DFT results

At the HSE06 hybrid DFT level, a C atom (bonded to 3 Si at 1.77 to 1.79 Å; 2.1 Å from the defect's centre; 2.0 Å into the 4H-SiC from the interface) at a Si vacancy (charge -2; spin moment 2 μB; 3.8 Å into the 4H-SiC from the interface) in a stack of SiO2 on 4H-SiC(11-20) (remark: one small model of the interface) shows a ground-state IAO charge of C of -1.20 e.